Simulation summary

formula	space group	case	method	E_surf [J/m²]
Y4In2O(0 0 1)	P2_1/m, no. 11	-	r²SCAN+rVV10	1.16
NiWO4	P21/c	(010) surface	r²SCAN+U+rVV10	0.95